First-principles data

At the DFT-r2SCAN level, tetragonal TiFeGa in #107 (remark: doubtful) shows an E_f of -0.29 eV/atom.

At the r²SCAN-L level, monoclinic In3Al3As4Sb2 in #8 (remark: doubtful: it includes the strain energy of another functional's geometry) shows an E_f of -0.35 eV/atom.